First-principles data

crystal & case & theory & remark & result \\
\hline
gaseous MnI(CO)4⁻ & doublet, anion of: tetracarbonyliodomanganese & ωB97X-D3(BJ) & - & Mn–I distance 2.630 Å; length of the shortest bond between central Mn and ligand C 1.793 Å; center-to-ligand d_max(Mn–C) 1.840 Å; C-Mn-C bond angle (min.) 91 degrees; maximum bond angle θ(C-Mn-C) 175 degrees; narrowest C–Mn–I angle 87 degrees \\
gaseous MnI(CO)5 & - & PBE0-D3(BJ) & - & central-atom-to-ligand Mn-I distance 2.684 Å; shortest centre–ligand Mn–C bond length 1.795 Å; max. Mn-C bond length (central atom to ligand) 1.853 Å; IAO net atomic charge on the central manganese atom 0.43 e; QTAIM charge on the central Mn 0.98 e \\
gaseous MnI(CO)3⁺ & sextet, cation of: tricarbonyliodomanganese & ωB97X-D3(BJ) & - & Mn–I distance 2.473 Å; manganese–carbon distance (centre to ligand) 2.294 Å; C-Mn-C bond angle (min.) 108 degrees; maximum bond angle θ(C-Mn-C) 109 degrees; narrowest C–Mn–I angle 110 degrees; largest ∠C–Mn–I 111 degrees \\
gaseous MnI(CO)4⁺ & sextet, cation of: tetracarbonyliodomanganese & ωB97X-D3(BJ) & a ground state's spin is unsure & Mn–I distance 2.494 Å; manganese–carbon distance (centre to ligand) 2.401 Å; C-Mn-C bond angle (min.) 86 degrees; maximum bond angle θ(C-Mn-C) 154 degrees; narrowest C–Mn–I angle 103 degrees; largest ∠C–Mn–I 105 degrees \\